Computed values

With HISS, we obtain for a Ga vacancy near the interface of Al2O3 on GaN(0001) (3.4 Å into the GaN from interface 1, the Ga face, (0001), of GaN against Al2O3, at a site bonded to 4 N) (remark: one site in one model; a metastable level in HSE06; the defect moves or rebonds away from this site; includes a wider rearrangement of the stack; not converged with the cell's size; the same calculation in HSE06 missed its lab check) an E$_{t}$ − E$_{v}$ (+2/+1), GaN of 3.51 eV.

With TASK, we obtain for an N vacancy near the interface of SiO2 on GaN(1-100) (3.4 Å into the GaN from interface 2, at a site bonded to 4 Ga) (remark: one site in one model; a metastable level in HSE06; the same calculation in HSE06 missed its lab check) an E$_{t}$ − E$_{v}$ (+3/+2), GaN of 0.18 eV and an E$_{t}$ − E$_{v}$ (+2/+1), GaN of 0.01 eV.